We ran PBEsol on HSE06 geometries on the point defect P<sub>O</sub> in α-quartz silicon dioxide (charge +1, spin 1, about C1 symmetry, nucleus: Si with 3 O at 1.58 to 1.60 Å and 1 P at 2.21 Å, 2.21 Å from the atom with the most spin) (remark: the ground state is unsure; the isotropic part lacks core polarization) and found that its isotropic ²⁹Si hyperfine coupling a is -4.81 MHz and its axial ²⁹Si hyperfine coupling b (A∥ = a + 2b) is -1.77 MHz. We ran r2SCAN with HSE06 band edges on the point defect Cr<sub>Al</sub> in gallium aluminum nitride (GaAl<sub>7</sub>N<sub>8</sub>) (space group Cm) (ordered-alloy cell, site 4b, N coordination number 4, mean interatomic distance to these N atoms 1.89 Å) (remark: less sure for a partly filled d or f shell; the host's gap may be too narrow; this method missed its lab check) and found that its transition level above valence band (+2/+1) is 0.60 eV, its transition level below conduction band (+2/+1) is 4.62 eV, its transition level above valence band (+1/0) is 2.80 eV, its transition level below conduction band (+1/0) is 2.43 eV, its transition level above valence band (0/-1) is 3.97 eV and its transition level below conduction band (0/-1) is 1.26 eV. We ran unimolecular rate theory on CCSD(T)//PBE0-D3(BJ) on gaseous WCl4 (10 Pa in 100 Pa N<sub>2</sub>) (remark: the same calculation in ωB97M-V missed its lab check on main-group rates) and found that its log10 of an upper bound on the total one-step unimolecular decomposition rate in s⁻¹ (100 °C) is -33.1, its log10 of an upper bound on the total one-step unimolecular decomposition rate in s⁻¹ (200 °C) is -22.7, its log10 of an upper bound on the total one-step unimolecular decomposition rate in s⁻¹ (300 °C) is -16.2 and its log10 of an upper bound on the total one-step unimolecular decomposition rate in s⁻¹ (400 °C) is -11.8. We ran DFT-PBEsol on wurtzite GaN alloyed with Sc at 25% of the cation sites ((0001) film, -3% epitaxial strain, one Ga<sub>36</sub>Sc<sub>12</sub>N<sub>48</sub> SQS supercell) (remark: not checked against measurements) and found that its lattice constant a is 3.170 Å and its lattice constant c is 5.333 Å. When the aqueous Si(OH)<sub>3</sub>-H + HF<sub>2</sub>⁻ reaction (Si-H bond broken) (associative pathway, 3 additional explicit waters, etchant concentration 1 mol/L) is calculated with DLPNO-CCSD(T)/CBS//B3LYP-D4 plus ωB97M-V/SMD solvation (remark: this method missed its lab check; the change with temperature is unreliable), the log10 of the Eyring rate per bond in s⁻¹ (80 °C, 1 mol/L of etchant) is 2.3. When the etch step *Ga + *AsH2 + HF(g) → *Ga-F + AsH3(g) (HF turning AsH2 into AsH3; once the site has reacted with 1 HF) on GaAs(110), with one OH on each top Ga and one H on each top As (A = 1.35 nm² per surface cell) is calculated with rev-vdW-DF2//r2SCAN+rVV10 (remark: not checked against measurements; a surface atom is also pulled from its site; the surface is metastable, as it has a lower form), the reaction energy (from the separated reactants to the separated products) is -0.28 eV and the reaction energy (from the separated reactants to the adsorbed products, before desorption) is 0.13 eV. We ran RPBE//rev-vdW-DF2 on adsorbed cyclo-CCHCHCHCH on the (110) surface of tungsten (remark: the same calculation in rev-vdW-DF2 missed its lab check) and found that its formation energy (against CH4(g) and H2(g)) is 5.69 eV. We ran r2SCAN + dilute-defect thermodynamics with r2SCAN vibrations on Lu on Al's site in Al2Lu (space group Fd-3m) (remark: not checked against measurements) and found that its log10 of the equilibrium concentration per lattice site at 400 °C (stoichiometric crystal) is -11.7, its log10 of the equilibrium concentration per lattice site at 400 °C (0.2 at.% excess Al) is -20.7 and its log10 of the equilibrium concentration per lattice site at 400 °C (0.2 at.% excess Lu) is -2.7.